DFT results

CsPbSb (R-3m, no. 166) was studied in r2SCAN+rVV10, where its calculated band gap equals 0.00 eV.